clean c-TaN(100), distorted, reaction RuCpEt(CO)2 → Ru(C5H5)(CO)2* + Et* (RuCpEt(CO)2 = dicarbonyl(cyclopentadienyl)(ethyl)ruthenium), 1.54 nm² cell; r²SCAN+rVV10 (remark: a structure isn't fully relaxed; the ideal slab's distortion is peculiar to this cell); Ru–C separation at the saddle point for the bond that breaks 2.42 Å; lower bound on the magnitude of the imaginary vibrational frequency at the transition state 499 cm-1; zero-point energy correction to the transition-state energy relative to the separated reactants -0.09 eV
clean TiN(100) surface, reaction RuCpEt(CO)2 → Ru(C5H5)Et(CO)* + CO* (RuCpEt(CO)2 = dicarbonyl(cyclopentadienyl)(ethyl)ruthenium), 1.16 nm² cell; r²SCAN+rVV10; Ru–C separation at the saddle point for the bond that breaks 2.79 Å; lower bound on the magnitude of the imaginary vibrational frequency at the transition state 84 cm-1
(0001) surface of ruthenium with all fcc hollow sites occupied by hydrogen atoms, reaction Ru(dmbd)(CO)3 → Ru(dmbd)(CO)2* + CO* (Ru(dmbd)(CO)3 = tricarbonyl(2,3-dimethylbutadiene)ruthenium), 1.01 nm² cell; r²SCAN+rVV10 (remark: the saddle may be that of another motion); Ru–C separation at the saddle point for the bond that breaks 3.03 Å; lower bound on the magnitude of the imaginary vibrational frequency at the transition state 34 cm-1
bare Cu(111), reaction Ru(PhEt)(Et-chd) → Ru(Et-chd)* + PhEt* (Ru(PhEt)(Et-chd) = (1-ethyl-1,4-cyclohexadiene)(ethylbenzene)ruthenium), 1.48 nm² cell; r²SCAN+rVV10 (remark: the saddle may be that of another motion); smallest of the 6 scissile ruthenium–carbon bond distances at the transition state 2.15 Å; longest ruthenium–carbon distance in the transition state among the 6 such bonds broken in the reaction 3.14 Å; lower bound on the magnitude of the imaginary vibrational frequency at the transition state 42 cm-1
clean NiSi(010) (Pnma setting, b the shortest axis), reaction Ru(dmbd)(CO)3 → Ru(dmbd)(CO)2* + CO* (Ru(dmbd)(CO)3 = tricarbonyl(2,3-dimethylbutadiene)ruthenium), 1.13 nm² cell; r²SCAN+rVV10 (remark: the slab has a lower form); Ru–C separation at the saddle point for the bond that breaks 2.76 Å; lower bound on the magnitude of the imaginary vibrational frequency at the transition state 118 cm-1; zero-point energy correction to the transition-state energy relative to the separated reactants -0.03 eV